Simulation summary

Q: What does PBEsol+U give for monoclinic MgZn<sub>5</sub>S<sub>2</sub>Te<sub>4</sub> (Cm, #8) (remark: doubtful: it includes the strain energy of another functional's geometry)?
A: The mixing energy relative to Zn<sub>3</sub>STe<sub>2</sub> and Mg<sub>3</sub>STe<sub>2</sub> in the Imm2 structure is -8.267 meV per atom.